Calculated properties

LiRhIn₂ intermetallic (Fm3̄m) | TASK (remark: not checked against measurements) | product ρλ of resistivity and mean free path (constant mean free path) 9.46 ×10⁻¹⁶ Ω m²
CH₃NH₂* → CH₃* + NH₂* on Ni-terminated δ-Ni₂Si(100) (b < a < c) | rev-vdW-DF2 (remark: not checked against measurements) | reaction energy (each species adsorbed separately) -0.12 eV
an O vacancy in amorphous In-Zn oxide (In:Zn = 1:1), mean over sites | DFT-r2SCAN (remark: a learned potential made the glass; not checked against measurements) | lowest single-hop barrier (charge +2, the vacancy moves) 0.56 eV
InGaZnO₄ quenched into the amorphous state at 3 K ps⁻¹, In atom (bonded to 6 O at 2.12 to 2.27 Å), quenched, defect-free, sample ID 3 | r2SCAN with semicore states (remark: such values missed their lab check, which had only other elements; a learned potential made the glass) | quadrupole coupling C_Q of ¹¹⁵In 137 MHz
the reaction CH2CHN* → CHCHN* + H* on Al/Ni-terminated NiAl(110) | optB88-vdW//rev-vdW-DF2 (remark: not checked against measurements) | reaction energy (each species adsorbed separately) 0.31 eV
wz-AlN containing compensating V_cation (2.08% of cation sites) and V_N (2.08% of N sites), Al₄₇N₄₇ periodic cell, no epitaxial constraint, relaxed lattice, free of domain walls | DFT-PBEsol | elastic constant C11 343 GPa | elastic constant C12 130 GPa | elastic constant C13 101 GPa | elastic constant C33 313 GPa | elastic constant C44 102 GPa
wurtzite gallium nitride, Feᵢ center, charge +3, spin 5/2, about C3v symmetry, nucleus: Fe with 3 N at 1.94 Å and 6 Ga at 2.43 to 2.54 Å, part of the defect and with the most spin | DFT-HSE06 (remark: transition-metal guests' couplings missed their lab check; the orbital term is left out, and may be large) | isotropic ⁵⁷Fe hyperfine coupling a -14.0 MHz | axial ⁵⁷Fe hyperfine coupling b (A∥ = a + 2b) -0.46 MHz
gas-phase reaction CrO2Cl2 → CrOCl2 + O | a collision-limit estimate on ωB97M-V//PBE0-D3(BJ) (remark: not checked against measurements; unsure, as CCSD(T) disagrees) | log10 of an upper bound on the high-pressure rate constant in s⁻¹ (200 °C) -17.6 | log10 of an upper bound on the high-pressure rate constant in s⁻¹ (300 °C) -11.3 | log10 of an upper bound on the high-pressure rate constant in s⁻¹ (400 °C) -6.9
ligand dissociation step RuO(Me-amd)(ad) → RuO(ad) + Me-amd(ad) on ruthenium (0001), Me-amd: N,N'-dimethylacetamidinate | r2SCAN+rVV10//rev-vdW-DF2 (remark: this method puts whole depositions too far uphill) | reaction energy (each species adsorbed separately) 0.19 eV
α-cristobalite SiO2(101) with 4.9 NH2 per nm², surface Si atom (bonded to 3 O and N; 1.5 Å below the surface's top heavy atom; one of 4 alike) | r2SCAN ΔSCF on r2SCAN+rVV10 geometries (remark: its lab check passed, but had no case like this; one of several forms of this termination; the surface is metastable, as it has a lower form) | core-level Si 2p3/2 binding energy (from the vacuum level, calibrated to one measured line) 106.83 eV | core-level Si 2p3/2 binding-energy shift (relative to the substrate's own line) -0.19 eV | initial-state part of the Si 2p3/2 shift (relative to the substrate's own line) -0.22 eV | final-state (screening) part of the Si 2p3/2 shift (relative to the substrate's own line) 0.03 eV
a-InGaZnO (In:Ga:Zn = 3:2:1), O atom (bonded to 3 In and 1 Zn; 2.48 Å from the defect) at interstitial H (charge -1; as H on metal; nearest metals Ga at 1.8 Å, In at 2.0 Å, Zn at 2.4 Å, In at 2.5 Å and Ga at 2.8 Å) | LAK on r2SCAN geometries (remark: such values missed their lab check; a learned potential made the glass; usually not the lowest form at this charge; includes a lasting rearrangement of the glass) | quadrupole coupling C_Q of ¹⁷O -2.11 MHz
HF/m-ZrO₂(1̄11) (clean surface), adsorbed as the whole molecule, 0.75 per square nanometre | RPA+rSE@PBEsol//r2SCAN+rVV10 (remark: not checked against measurements; probably bound too strongly, as single excitations are large; at best metastable, as a reacted form is lower in r2SCAN+rVV10) | adsorption energy (negative if bound) -0.36 eV